Computed values

interfacial Ga occupying the Si site in the C54-TiSi2(311)/Si(111) contact (sheet concentration of 1.3×10¹⁴ atoms/cm²) was studied in HSE (remark: the contact is strongly strained; the reference site may not be converged; an idealized interface; the same calculation in r2SCAN failed its lab check), where its E_seg (from bulk Si) equals -1.35 eV, its segregation energy referenced to the C54-TiSi2 interior (negative favours the interface) equals -0.79 eV and its solution energy difference of the dopant, C54-TiSi2 minus Si equals -0.56 eV.